Computed values

With r²SCAN, we obtain for Ra<sub>2</sub>SrWO<sub>6</sub> (C2/m) a formation energy per atom of -2.94 eV/atom.

Calculations on Mn<sub>3</sub>Au<sub>11</sub> (C2/m) with r²SCAN yield a formation energy per atom of -0.21 eV/atom.

With r2SCAN+U, we obtain for ZnCo7O8 (P3m1) a formation energy per atom of -1.29 eV/atom.

Calculations on AgZn<sub>2</sub>InS<sub>4</sub> (I-4) with r2SCANh yield a formation energy per atom of -0.81 eV/atom.

Calculations on MnHg (Pnma) with GGA-PBE yield a formation energy per atom of 0.35 eV/atom. Measurements on MnHg (Pm-3m) find a formation enthalpy of -1 kcal/mol.

With HSE06, we obtain for Sr<sub>2</sub>MgF<sub>6</sub> (P-3m1) a formation energy per atom of -3.85 eV/atom.

Calculations on LuAl<sub>2</sub>B<sub>6</sub> (Pmma) with GGA-PBE yield a formation energy per atom of -0.32 eV/atom.

Calculations on CaFe2O4-type SrY<sub>2</sub>O<sub>4</sub> with r²SCAN yield a formation energy per atom of -3.63 eV/atom.